First-principles data

| Crystal | Symmetry | Functional | Result | experiment |
|---|---|---|---|---|
| arsenic triselenide | R-3m | r2SCAN+D4 | crystallographic density Dx 5.53 g/cm³; signed distance to the hull of all other phases (positive above) 43 meV atom⁻¹ | As2Se3 (amorphous): density 4.62 g/cm³ (290 K) |
| TiBe | Pm-3m | r2SCAN | crystallographic density Dx 3.76 g/cm³; signed distance to the hull of all other phases (positive above) 27 meV atom⁻¹; crystal binding energy relative to isolated atoms 4.40 eV per atom; electronic density of states at the Fermi level N(EF) 0.239 per eV per atom | - |